We ran r2SCAN on TaNb2Mo9 in Immm and found that its crystallographic density Dx is 10.56 g cm⁻³, its average nearest-neighbor distance ⟨dNN⟩ is 2.753 Å, its lattice parameter a is 4.498 Å, its b lattice parameter is 6.369 Å, its c-axis length is 13.50 Å and its mean Nb–neighbor distance (8 nearest neighbors) is 2.755 Å.